Calculated properties

optB88-vdW//rev-vdW-DF2 run on the reaction N2H4* → NH2NH* + H* on Rh(111) precovered with 4.0 NH per nm², 1.01 nm² cell (remark: the same calculation in rev-vdW-DF2 missed its lab check on clean surfaces' barriers) finished: forward barrier E_a,fwd, referenced to the adsorbed reactant = 0.89 eV, activation energy of the reverse reaction from the separately adsorbed products = 0.97 eV, TS energy shift, covered minus clean surface, gas-referenced = 0.33 eV
RPBE//rev-vdW-DF2 run on the reaction C2H5* → C2H4* + H* on Co(0001) finished: forward barrier E_a,fwd, referenced to the adsorbed reactant = 0.28 eV
RPBE//rev-vdW-DF2 run on the reaction Ru(dmbd)(CO)* → Ru(dmbd)* + CO* on Ru(10-11), dmbd: 2,3-dimethylbutadiene finished: forward barrier E_a,fwd, referenced to the adsorbed reactant = 0.13 eV
RPBE//rev-vdW-DF2 run on F atom transfer from adsorbed TaF4 to the Al-terminated Al3Ta(110) surface, leaving TaF3* finished: forward barrier E_a,fwd, referenced to the adsorbed reactant = 0.47 eV
rev-vdW-DF2 run on H atom transfer from adsorbed CH3NC to the Si-terminated Mo5Si3(110) surface, leaving CH2NC* (remark: this method missed its lab check) finished: forward barrier E_a,fwd, referenced to the adsorbed reactant = 0.86 eV
optB88-vdW//rev-vdW-DF2 run on the reaction SiHCl* → SiH* + Cl* on Ni/Si-terminated NiSi(111) (remark: the same calculation in rev-vdW-DF2 missed its lab check) finished: forward barrier E_a,fwd, referenced to the adsorbed reactant = 0.36 eV
r2SCAN+rVV10//rev-vdW-DF2 run on dissociation of adsorbed MoO2(NH2) into adsorbed MoO2(NH) and H on Mo/N-terminated β-Mo2N(001) (remark: the same calculation in rev-vdW-DF2 missed its lab check) finished: forward barrier E_a,fwd, referenced to the adsorbed reactant = 1.37 eV
rev-vdW-DF2 run on the reaction Mo(N(CH3)2)* → Mo(CH3NCH2)* + H* on Mo(321) (remark: this method missed its lab check) finished: forward barrier E_a,fwd, referenced to the adsorbed reactant = 0.42 eV
optB88-vdW//rev-vdW-DF2 run on elementary step SiCl2OH* → SiCl2* + OH* over the Si termination of hexagonal MoSi2(10-11) (remark: the same calculation in rev-vdW-DF2 missed its lab check) finished: forward barrier E_a,fwd, referenced to the adsorbed reactant = 0.15 eV
rev-vdW-DF2 run on breakdown of Si(CH3)(OH) already adsorbed on tungsten (110) into SiCH3* and OH* (remark: this method missed its lab check) finished: forward barrier E_a,fwd, referenced to the adsorbed reactant = 0.17 eV
rev-vdW-DF2 run on reaction Ta((CH3)3CN)(N(CH3)2)3(NH)* → Ta((CH3)3CN)(HN(CH3)2)(N(CH3)2)2N* on N-terminated ε-TaN(10-11) (remark: this method missed its lab check) finished: forward barrier E_a,fwd, referenced to the adsorbed reactant = 1.18 eV
optB88-vdW//rev-vdW-DF2 run on scission of surface-bound CH3OH into surface-bound CH3 and OH on the Al/Sc termination of Al3Sc(111) (remark: the same calculation in rev-vdW-DF2 missed its lab check) finished: forward barrier E_a,fwd, referenced to the adsorbed reactant = 1.05 eV, E_TS relative to the gas-phase reactant = 0.12 eV
rev-vdW-DF2 run on CHCHCHCCHO(a) → CCHCHCCHO(a) + H(a) on the Ir(111) facet (remark: this method missed its lab check) finished: forward barrier E_a,fwd, referenced to the adsorbed reactant = 0.63 eV
RPBE//rev-vdW-DF2 run on CH3C(CH)O(a) → CH3C(C)O(a) + H(a) on the Ni(111) facet finished: forward barrier E_a,fwd, referenced to the adsorbed reactant = 0.67 eV
RPBE//rev-vdW-DF2 run on elementary step BHN(C(CH3)(NCH3))(CH3)* → BN(C(CH3)(NCH3))(CH3)* + H* on the (111) surface of copper finished: forward barrier E_a,fwd, referenced to the adsorbed reactant = 0.28 eV
optB88-vdW//rev-vdW-DF2 run on reaction SiC* → C* + Si* on Si-terminated C54-TiSi2(111) (remark: the same calculation in rev-vdW-DF2 missed its lab check) finished: forward barrier E_a,fwd, referenced to the adsorbed reactant = 1.18 eV
RPBE//rev-vdW-DF2 run on SiH2Cl* dissociation to SiHCl* + H* on the CoSi2(110) surface exposing both Co and Si finished: forward barrier E_a,fwd, referenced to the adsorbed reactant = 0.05 eV
RPBE//rev-vdW-DF2 run on SiF2I(a) → SiFI(a) + F(a) on the Si-terminated (112) face of the tetragonal polymorph of WSi2 finished: forward barrier E_a,fwd, referenced to the adsorbed reactant = 0.64 eV
r2SCAN+rVV10//rev-vdW-DF2 run on reaction Al(N(CH3)2)2* → Al(N(CH3)2)* + N(CH3)2* on Al-terminated γ-TiAl(110) (remark: the same calculation in rev-vdW-DF2 missed its lab check; the slab's lower magnetic state isn't used) finished: forward barrier E_a,fwd, referenced to the adsorbed reactant = 1.26 eV
optB88-vdW//rev-vdW-DF2 run on reaction Ni(CH2CHCH2)(Cp)* → Ni(cyclo[CCHCHCHCH])(CH2CHCH2)* + H* on Al/Ni-terminated NiAl(110) precovered with 0.6 Ni(Cp) per nm², surface cell area 1.64 nm² (remark: the same calculation in rev-vdW-DF2 missed its lab check on clean surfaces' barriers; DFT didn't follow the whole path) finished: forward barrier E_a,fwd, referenced to the adsorbed reactant = 0.76 eV, activation energy of the reverse reaction from the separately adsorbed products = 1.31 eV, E_TS relative to the gas-phase reactant = -0.11 eV